[r2SCAN meta-GGA] BaCu2Te2 (space group Pnma), (201) surface: surface energy = 0.42 J/m²
[r2SCAN+rVV10] tetragonal ZnSr₂Ge₂OS₆(201) surface (space group No. 113): surface energy = 0.67 J/m²
[r2SCAN meta-GGA] monoclinic Dy₃Sm₂Ge₄(001) surface (space group No. 14) (remark: perhaps lowered by a distortion): surface energy = 1.18 J/m²
[r2SCAN meta-GGA] orthorhombic W₂TiGe₆(131) surface (space group No. 21): surface energy = 1.22 J/m²